DFT results

Calculations on the aqueous cleavage of the Si-O bond of Si(OSiH3)2(OH)-OSiH3 (a cluster model of SiO2) by acid hydrolysis with H3O⁺ (3 further explicit waters, etchant at 1 mol/L, associative path) with PBE0-D3(BJ)/SMD//B3LYP-D4 (remark: this method missed its lab check; a structure keeps a stray imaginary mode; probably too high, as the hydronium must stay beside the bond) yield a ΔG(IM2) relative to isolated reactants (adduct, T = 25 °C) of 82.4 kJ/mol.
With LC-ωPBE-D3(BJ)/SMD//B3LYP-D4, we obtain for the aqueous cleavage of the Si-N bond of Si(NH2)2F-NHSiH3 (a cluster model of silicon nitride) by acid hydrolysis with H3O⁺ (4 further explicit waters, etchant at 1 mol/L, associative path) (remark: this method missed its lab check; a structure keeps a stray imaginary mode) a ΔG(IM2) relative to isolated reactants (adduct, T = 25 °C) of -26.9 kJ/mol.
Calculations on the aqueous cleavage of the Si-O bond of Si(OSiH3)2Cl-OSiH3 (a cluster model of SiO2) by HF (3 further explicit waters, etchant at 1 mol/L, associative path) with PBE0-D3(BJ)/SMD//B3LYP-D4 (remark: this method missed its lab check; a structure keeps a stray imaginary mode) yield a ΔG(IM2) relative to isolated reactants (adduct, T = 25 °C) of 45.7 kJ/mol.
With r2SCAN-D4/SMD//B3LYP-D4, we obtain for aqueous-phase Si–O bond scission in the SiO₂ cluster model Si(OH)₃-OSiH₃ by HF in the presence of acetic acid (3 extra explicit H2O, [preassociated etchant] = 1 M, associative mechanism) (remark: this method missed its lab check; a structure keeps a stray imaginary mode) a ΔG(IM2) relative to isolated reactants (adduct, T = 25 °C) of 14.2 kJ/mol.
With ωB97M-V/C-PCM//B3LYP-D4, we obtain for the aqueous cleavage of the Si-Ge bond of Si(OSiH3)3-GeH3 (a cluster model of SiGe under its native oxide) by HF (associative pathway, 3 additional explicit waters, etchant concentration 1 mol/L) (remark: this method missed its lab check; a structure keeps a stray imaginary mode) a G_rel of intermediate 2 after bond scission and attachment of a new group to the center (25 °C, reference: separated reactants) of 45.9 kJ/mol.